With PET-OMat-S (machine-learned potential), we obtain for Nb₂RhAl₃ [P6₃/mmc, #194] a c44 of 103.0 GPa, a Poisson's ratio (Hill) of 0.241, a polycrystalline P-wave velocity of 6.547 km/s, a transverse elastic wave velocity in the polycrystal of 3.824 km/s and a Debye temperature (elastic) of 504.4 K.

Calculations on Mg3Y3RhPd2 [P-62m] with SevenNet-l3i5 (machine-learned potential) yield a c44 of 27.22 GPa, a Poisson's ratio (Hill) of 0.386, a polycrystalline P-wave velocity of 4.164 km/s, a transverse elastic wave velocity in the polycrystal of 1.796 km/s and a Debye temperature (elastic) of 216.6 K.

Calculations on MgCd4S5 [R3m] with MACE-MPA-0 (machine-learned potential) yield a c44 of 12.82 GPa, a Poisson's ratio (Hill) of 0.370, a polycrystalline P-wave velocity of 4.184 km/s, a transverse elastic wave velocity in the polycrystal of 1.901 km/s and a Debye temperature (elastic) of 216.3 K.

With PET-MAD-S 1.6 (machine-learned potential), we obtain for ScTi₂Ru₃ [P4/mmm, #123] a c44 of 53.53 GPa, a Poisson's ratio (Hill) of 0.283, a polycrystalline P-wave velocity of 5.761 km/s, a transverse elastic wave velocity in the polycrystal of 3.171 km/s and a Debye temperature (elastic) of 425.3 K.

With PET-OMAD-S (machine-learned potential), we obtain for Zr₂TaGe₂ [P4/mbm, #127] a c44 of 92.22 GPa, a Poisson's ratio (Hill) of 0.272, a polycrystalline P-wave velocity of 5.048 km/s, a transverse elastic wave velocity in the polycrystal of 2.826 km/s and a Debye temperature (elastic) of 358.1 K.

With PET-MAD-S 1.6+D3(BJ) (machine-learned potential), we obtain for Na₂Li₂PbSb₂ [R3̄m, #166] a c44 of 19.25 GPa, a Poisson's ratio (Hill) of 0.223, a polycrystalline P-wave velocity of 3.427 km/s, a transverse elastic wave velocity in the polycrystal of 2.047 km/s and a Debye temperature (elastic) of 231.2 K.

With SevenNet-l3i5 (machine-learned potential), we obtain for Ti3Ir2Pt [P4/mmm] a c44 of 78.14 GPa, a Poisson's ratio (Hill) of 0.381, a polycrystalline P-wave velocity of 4.774 km/s, a transverse elastic wave velocity in the polycrystal of 2.096 km/s and a Debye temperature (elastic) of 283.2 K.

Calculations on CaLa₂Zn [P4mm, #99] with PET-MAD-S 1.6 (machine-learned potential) yield a c44 of 20.12 GPa, a Poisson's ratio (Hill) of 0.273, a polycrystalline P-wave velocity of 2.919 km/s, a transverse elastic wave velocity in the polycrystal of 1.630 km/s and a Debye temperature (elastic) of 170.7 K.

Calculations on TiPdAl [P6₃/mmc, #194] with EAM (force field) yield a c44 of 12.93 GPa, a Poisson's ratio (Hill) of 0.372, a polycrystalline P-wave velocity of 4.638 km/s, a transverse elastic wave velocity in the polycrystal of 2.091 km/s and a Debye temperature (elastic) of 273.1 K.

With SevenNet-l3i5 (machine-learned potential), we obtain for Ti₄AgZn [P4/mmm, #123] a c44 of 61.73 GPa, a Poisson's ratio (Hill) of 0.410, a polycrystalline P-wave velocity of 4.875 km/s, a transverse elastic wave velocity in the polycrystal of 1.901 km/s and a Debye temperature (elastic) of 250.3 K.

Calculations on WPt₉In₂ [P4/mmm, #123] with PET-MAD-S 1.6 (machine-learned potential) yield a c44 of 83.08 GPa and a Poisson's ratio (Hill) of 0.321.

With SevenNet-l3i5 (machine-learned potential), we obtain for Y3Pd2Ga [P4/mmm] a c44 of 13.68 GPa, a Poisson's ratio (Hill) of 0.403, a polycrystalline P-wave velocity of 3.940 km/s, a transverse elastic wave velocity in the polycrystal of 1.591 km/s and a Debye temperature (elastic) of 190.6 K.